Computed values

According to r²SCAN, tetragonal Al2 Y3 (#127) has an average Bader charge of Y of 1.26 e and an average Bader charge of Al of -1.88 e. According to r²SCAN, trigonal Ba1 Nb1 O6 V1 (#143) has a Vzz(Ba) of -7.25 ×10²¹ V/m², a Ba-site field-gradient asymmetry parameter of 0.00, an abs(CQ) for Ba of 41.4 MHz, a highest ν_NQR(Ba) of 20.7 MHz, a Vzz(Nb) of 5.59 ×10²¹ V/m² and a Nb-site field-gradient asymmetry parameter of 0.00. At the HSE06 level, monoclinic As2 Cs4 S5 (#8) shows a calculated lowest direct bandgap of 3.12 eV and a calculated band gap including spin-orbit coupling of 2.99 eV. According to r²SCAN, rhombohedral Al2 Cu3 (#166) has a Re(ε) at 633 nm of -1.7 and an imaginary part of the dielectric function at 633 nm of 32.